1. Ba5ZnAl5 (space group P-6m2): r²SCAN (remark: metallic, and in good metals electrons carry most of the heat) Pugh's ratio B/G 1.54, P-wave velocity V_P 3.51 km/s, transverse speed of sound 2.07 km/s, average sound velocity 2.29 km/s, Debye temperature (Θ_D) 214 K, minimal lattice thermal conductivity (k_min) 0.42 W/(m·K)
2. Sr6MgAl2 (space group Immm): r²SCAN (remark: metallic, and in good metals electrons carry most of the heat) Pugh's ratio B/G 1.52, P-wave velocity V_P 3.68 km/s, transverse speed of sound 2.18 km/s, average sound velocity 2.41 km/s, Debye temperature (Θ_D) 207 K, minimal lattice thermal conductivity (k_min) 0.37 W/(m·K)
3. Ca2GeSi (space group P21/m): r²SCAN (remark: metallic, and in good metals electrons carry most of the heat) Pugh's ratio B/G 1.36, P-wave velocity V_P 5.88 km/s, transverse speed of sound 3.58 km/s, average sound velocity 3.96 km/s, Debye temperature (Θ_D) 407 K, minimal lattice thermal conductivity (k_min) 0.87 W/(m·K)
4. InAl2Sb3 (space group Cc): r²SCAN+rVV10 Pugh's ratio B/G 1.87, P-wave velocity V_P 4.38 km/s, transverse speed of sound 2.45 km/s, average sound velocity 2.72 km/s, Debye temperature (Θ_D) 259 K, minimal lattice thermal conductivity (k_min) 0.52 W/(m·K)
5. MnZn6 (space group Fm-3m): r²SCAN (remark: metallic, and in good metals electrons carry most of the heat) Pugh's ratio B/G 1.78, P-wave velocity V_P 4.53 km/s, transverse speed of sound 2.57 km/s, average sound velocity 2.85 km/s, Debye temperature (Θ_D) 344 K, minimal lattice thermal conductivity (k_min) 0.88 W/(m·K)
6. YPtAl2 (space group Cmcm): r²SCAN (remark: metallic, and in good metals electrons carry most of the heat) Pugh's ratio B/G 1.68, P-wave velocity V_P 5.03 km/s, transverse speed of sound 2.90 km/s, average sound velocity 3.22 km/s, Debye temperature (Θ_D) 359 K, minimal lattice thermal conductivity (k_min) 0.85 W/(m·K)
7. RbSb (space group P21/c): r²SCAN+rVV10 Pugh's ratio B/G 2.48, P-wave velocity V_P 2.46 km/s, transverse speed of sound 1.26 km/s, average sound velocity 1.41 km/s, Debye temperature (Θ_D) 122 K, minimal lattice thermal conductivity (k_min) 0.23 W/(m·K)
8. Ag2MnAlS4 (space group I-4): r²SCAN (remark: metallic, and in good metals electrons carry most of the heat) Pugh's ratio B/G 4.83, P-wave velocity V_P 4.52 km/s, transverse speed of sound 1.82 km/s, average sound velocity 2.06 km/s, Debye temperature (Θ_D) 221 K, minimal lattice thermal conductivity (k_min) 0.59 W/(m·K)
9. Sc8As3PS3 (space group R-3m): r²SCAN (remark: metallic, and in good metals electrons carry most of the heat) Pugh's ratio B/G 1.47, P-wave velocity V_P 6.51 km/s, transverse speed of sound 3.88 km/s, average sound velocity 4.30 km/s, Debye temperature (Θ_D) 472 K, minimal lattice thermal conductivity (k_min) 1.1 W/(m·K)
10. ordered Ba0.5Ca0.5Si (space group Amm2): r²SCAN (remark: metallic, and in good metals electrons carry most of the heat) Pugh's ratio B/G 1.46, P-wave velocity V_P 4.65 km/s, transverse speed of sound 2.78 km/s, average sound velocity 3.08 km/s, Debye temperature (Θ_D) 301 K, minimal lattice thermal conductivity (k_min) 0.61 W/(m·K)
11. Rb3Ca2H7 (space group I4/mmm): r²SCAN Pugh's ratio B/G 1.37, P-wave velocity V_P 4.20 km/s, transverse speed of sound 2.55 km/s, average sound velocity 2.82 km/s, Debye temperature (Θ_D) 309 K, minimal lattice thermal conductivity (k_min) 0.70 W/(m·K)
12. SrPd3Se4 (space group Pm-3n): r²SCAN (remark: metallic, and in good metals electrons carry most of the heat) Pugh's ratio B/G 2.98, P-wave velocity V_P 4.23 km/s, transverse speed of sound 2.03 km/s, average sound velocity 2.29 km/s, Debye temperature (Θ_D) 243 K, minimal lattice thermal conductivity (k_min) 0.59 W/(m·K)